{"formula": "monoclinic GaInB3As5", "sg": "Cm, monoclinic", "xc": "r2SCAN", "E_form [eV atom⁻¹]": -0.03}
{"formula": "Ag2PbSiTe4", "sg": "I-42m", "xc": "MACE-MPA-0 (machine-learned potential)", "E_form [eV atom⁻¹]": -0.15}
{"formula": "trigonal lithium thioindate", "sg": "P-3m1, trigonal", "xc": "r2SCAN", "E_form [eV atom⁻¹]": -1.09}
{"formula": "P2Te2O7", "sg": "C2/m", "xc": "PBEsol", "E_form [eV atom⁻¹]": -1.12}